1. stoiberite (Cu$_5$V$_2$O$_{10}$): r2SCAN+U heat of formation -1.44 eV atom⁻¹
2. GaRh$_3$O$_6$ [R$\bar{3}$]: r2SCAN heat of formation -1.16 eV atom⁻¹
3. YScAl$_6$ [P4/mmm]: r2SCAN heat of formation -0.45 eV atom⁻¹
4. Co$_2$P [Fm$\bar{3}$m]: r2SCAN heat of formation -0.46 eV atom⁻¹; vs measured: Co2P (Pnma): formation enthalpy = -45 kcal/mol (298 K)
5. HfVO3 [Pnma]: r2SCAN+U heat of formation -3.08 eV atom⁻¹
6. NbWO$_4$ [Cmmm]: optB86b-vdW heat of formation -2.34 eV atom⁻¹
7. Al$_3$VO$_6$ [R3]: r2SCAN+U heat of formation -3.15 eV atom⁻¹
8. Rb$_2$Hf$_3$O$_6$(O$_2$) [P2$_1$/m]: HSE06 heat of formation -2.83 eV atom⁻¹
9. NaLuO$_2$ [R$\bar{3}$m]: HSE06 heat of formation -2.88 eV atom⁻¹
10. La$_2$SbTe [R$\bar{3}$m]: r2SCAN+rVV10 heat of formation -1.72 eV atom⁻¹
11. TbTeF [R3m]: r2SCAN heat of formation -2.74 eV atom⁻¹
12. Y$_4$BiSe$_3$ [Pm$\bar{3}$m]: r2SCAN+rVV10 heat of formation -1.76 eV atom⁻¹
13. Mg$_2$NTe [P6$_3$/mmc]: r2SCAN heat of formation -0.73 eV atom⁻¹
14. LaC6 [P6/mmm]: r2SCAN heat of formation -0.14 eV atom⁻¹
15. CaB4 [P4/mbm]: r2SCAN heat of formation -0.47 eV atom⁻¹
16. Ca$_2$NiCoN$_2$ [P4$_2$/mnm]: r2SCAN heat of formation -0.73 eV atom⁻¹
17. La$_3$Ag$_3$Sc$_4$Ge$_6$O$_{24}$ [I4$_1$22]: r2SCAN heat of formation -2.56 eV atom⁻¹
18. BiCuS [P1]: r2SCAN heat of formation -0.17 eV atom⁻¹
19. Ba$_2$Ge$_4$Te$_3$Se$_7$ [Ima2]: r2SCAN+rVV10 heat of formation -0.76 eV atom⁻¹
20. Ho$_3$Zr$_2$Al$_4$ [P6$_3$/mcm]: PBEsol heat of formation -0.31 eV atom⁻¹
21. K$_2$Ca$_6$Si$_4$O$_{15}$ [P2/c]: r2SCAN heat of formation -3.16 eV atom⁻¹
22. Cs$_2$CdSn [P4$_2$/m]: r2SCAN+rVV10 heat of formation -0.25 eV atom⁻¹
23. CoCuAl$_3$ [P$\bar{3}$m1]: r2SCAN heat of formation -0.37 eV atom⁻¹
24. Sc$_3$C$_2$S$_2$ [C2/m]: r2SCAN heat of formation -1.39 eV atom⁻¹